Formula & Space group & Method & Result \\
\hline
Ba$_3$PdO$_4$ (barium palladium oxide) & Cmcm, #63 & hybrid DFT (HSE06) & theoretical band gap 2.0 eV \\
OsAs$_2$P$_2$ & P2$_1$/c, #14 & r2SCAN+rVV10 & bulk modulus 159 GPa \\